Formula	Case	Theory	Remark	Result
non-crystalline In-Zn oxide of metal composition In:Zn = 5:1	In atom (bonded to 6 O; 2.68 Å from the defect) at an O vacancy holding one H (charge -1; as H on metal; the missing O was bonded to 4 In; nearest metals In at 2.0 Å, In at 2.2 Å, In at 2.3 Å, In at 2.4 Å and Zn at 3.3 Å)	LAK on r2SCAN geometries	such values missed their lab check, which had only other elements; a learned potential made the glass; it may ionize in a larger cell; metals trap two of the electrons, and in HSE06 such forms are almost never as stable as charge +1	¹¹⁵In NMR quadrupolar coupling parameter C_Q -66 MHz
amorphous In-Ga-Zn oxide (In:Ga:Zn = 5:1:3)	In atom (bonded to 5 O at 2.02 to 2.26 Å), defect-free, quenched sample 5	r2SCAN with semicore states	such values missed their lab check, which had only other elements; a learned potential made the glass	¹¹⁵In NMR quadrupolar coupling parameter C_Q -158 MHz
non-crystalline In-Ga oxide of metal composition In:Ga = 1:1	In atom (bonded to 5 O; to 6 O without the defect; 2.60 Å from the defect) at an O vacancy (charge +2; the missing O was bonded to 3 In and 1 Ga; nearest metals In at 2.1 Å, Ga at 2.2 Å, In at 2.3 Å, In at 2.6 Å and Ga at 3.4 Å)	HSE06 on r2SCAN geometries	such values missed their lab check, which had only other elements; a learned potential made the glass	¹¹⁵In NMR quadrupolar coupling parameter C_Q 188 MHz
non-crystalline In-Zn oxide of metal composition In:Zn = 1:3	In atom (bonded to 6 O at 2.13 to 2.44 Å), defect-free, quenched sample 6	LAK on r2SCAN geometries	such values missed their lab check, which had only other elements; a learned potential made the glass	¹¹⁵In NMR quadrupolar coupling parameter C_Q 272 MHz
non-crystalline In-Ga oxide of metal composition In:Ga = 3:1	In atom (bonded to 6 O at 2.10 to 2.27 Å), defect-free, quenched sample 6	r2SCAN with semicore states	such values missed their lab check, which had only other elements; a learned potential made the glass	¹¹⁵In NMR quadrupolar coupling parameter C_Q 208 MHz
amorphous In-Ga-Zn-O (In:Ga:Zn = 2:1:2)	In atom (bonded to 6 O; to 5 O without the defect; 3.71 Å from the defect) at an O vacancy (charge +2; the missing O was bonded to 3 In; nearest metals In at 2.3 Å, In at 2.4 Å, In at 2.5 Å, Zn at 3.2 Å and In at 3.4 Å)	r2SCAN	such values missed their lab check, which had only other elements; a learned potential made the glass; includes a lasting rearrangement of the glass	¹¹⁵In NMR quadrupolar coupling parameter C_Q -230 MHz; EFG tensor asymmetry 0.82
amorphous In-Ga-Zn-O (In:Ga:Zn = 10:1:1)	In atom (bonded to 5 O; 3.89 Å from the defect) at an O vacancy (charge +2; the missing O was bonded to 4 In; nearest metals In at 2.2 Å, In at 2.4 Å, In at 2.7 Å, In at 2.8 Å and In at 3.5 Å)	r2SCAN	such values missed their lab check, which had only other elements; a learned potential made the glass	¹¹⁵In NMR quadrupolar coupling parameter C_Q 225 MHz; EFG tensor asymmetry 0.89
amorphous In-Ga-Zn oxide (In:Ga:Zn = 3:1:1)	In atom (bonded to 5 O; 3.59 Å from the defect) at interstitial H (charge -1; as H on metal; nearest metals In at 1.9 Å, In at 1.9 Å, Ga at 3.2 Å, Ga at 3.3 Å and Ga at 3.3 Å)	r2SCAN	such values missed their lab check, which had only other elements; a learned potential made the glass; usually not the lowest form at this charge; the sign means little, as η is near 1	¹¹⁵In NMR quadrupolar coupling parameter C_Q -267 MHz; EFG tensor asymmetry 0.99